Calculated properties

SrNa2SeS (C2/m) was studied in DFT-PBEsol, where its average bond length from S to its 7 closest atoms equals 2.922 Å and its average bond length from Se to its 7 closest atoms equals 2.965 Å.